We ran r2SCAN on HSE06 geometries on Ta on Hf's site next to interstitial H in HfO2 [Pca21] (charge -1, spin 1/2, about C1 symmetry, nucleus: O with 3 Hf at 2.08 to 2.45 Å, 1 H at 2.09 Å and 1 Ta at 2.20 Å, 2.2 Å from the atom with the most spin) (remark: the electron may be partly the host's own) and found that its quadrupole coupling eQVzz/h of ¹⁷O is -1.58 MHz and its net spin on the atom (in its Voronoi cell) is 0.041 electrons. We ran GGA-PBEsol on a supported Sn4 cluster on low-cristobalite SiO2(101) covered with OSiMe3 at 2.4 groups/nm² and OH at 2.4 groups/nm² (lowest-energy structure found, unreacted with the surface) (remark: the same calculation in r2SCAN+rVV10 missed its lab check) and found that its energy to split into adsorbed clusters of 2 and 2 atoms is 3.92 eV. When the etch step (*Si)(*SiH)2Si• + CF4(g) → (*Si)(*SiH)2SiF + CF3(g) (the dangling bond taking F from CF4) on slab of Si(110) whose top-layer atoms are each capped with one H (periodic slab with a lateral area of 1.25 nm²) is calculated with rev-vdW-DF2//r2SCAN+rVV10 (remark: not checked against measurements), the adsorption energy before reaction (negative if bound) is -0.13 eV, the reaction energy (from the separated reactants to the separated products) is -0.25 eV, the reaction energy (from the separated reactants to the adsorbed products, before desorption) is -0.41 eV and the desorption energy of the gaseous product is 0.16 eV. When OH adsorbed on the Ir(100) surface is calculated with rev-vdW-DF2, the shortest bond from adsorbate O to surface Ir is 2.10 Å and the O-H bond length within the adsorbate is 0.98 Å. When a surface O atom (bonded to 3 La, and to Si of the adsorbate; 0.6 Å above the adsorbate-free surface's top heavy atom) beside reacted SiHCl3 (split into Cl2HSi (on La and O) and Cl (on La)) on adsorbate-free hexagonal La2O3(0001) (adsorbate coverage of 0.83 per nm²) is calculated with PBEsol ΔSCF on r2SCAN+rVV10 geometries (remark: its lab check passed, but had no case like this; other products may be lower; a little less sure, as it converged slowly), the core-level O 1s binding energy (from the vacuum level of the adsorbate-free surface, calibrated to one measured line) is 535.82 eV. When the Ga–O complex (Ga_Si–O_C) in 4H-SiC (4H polytype, -1 charge state, at the C site with 4 Si neighbors at 1.89 Å and the Si site with 4 C neighbors at 1.89–1.90 Å) is calculated with r²SCAN, the Bader charge of Si (one atom 3.1 Å from the defect's centre) is 2.77 e, the Bader charge of C (mean over 2 atoms 3.5 Å from the defect's centre) is -2.80 e, the Bader charge of Si (one atom 3.5 Å from the defect's centre) is 2.78 e, the Bader charge of Si (one atom 3.6 Å from the defect's centre) is 2.77 e, the Bader charge of C (mean over 2 atoms 3.7 Å from the defect's centre) is -2.79 e and the Bader charge of Si (one atom 4.0 Å from the defect's centre) is 2.78 e. When N* on Ru(0001) in the presence of 3.1 adsorbed Me-amd per nm² (1.59 nm² cell, Me-amd: N,N'-dimethylacetamidinate) is calculated with rev-vdW-DF2, the net Bader charge on the adsorbate is -0.91 e, the work function change on adsorption is 0.02 eV and the highest harmonic wavenumber of the adsorbate is 550 cm-1. When a free-standing 1.87 nm thick (110) film of TaN [#225] (12-layer slab at 300 K, current in the [001] direction) is calculated with r²SCAN (remark: not checked against measurements; magnetic here, unlike the bulk, perhaps spuriously), the ballistic conductance per width is 14.6 G₀/nm, the ballistic conductance per cross-sectional area is 0.606 ×10¹⁵ S/m², the ratio to the bulk's ballistic conductance per area is 0.408, the ratio to the bulk's conductivity (at the same constant relaxation time) is 0.196 and the share of the ballistic conductance in the majority spin channel is 49 %.